Formula, System, Functional, Remark, E_pot relative to the resting slab plus the isolated projectile [eV]
rearranged form of amorphous SiO2 with F, "one impact of a neutral 25 eV Ar atom, incident along the normal, aimed at a point 0.1 Å from the highest atom, which is F, on a line that passes 0.10 Å from F 0.8 Å above the top and 1.02 Å from Si 0.4 Å below the top, slab at 0 K, at the moment of the greatest force on the projectile", r2SCAN+rVV10 on r2SCAN geometries, "not checked against measurements; one trajectory, not a mean; a learned potential made the glass", 10.11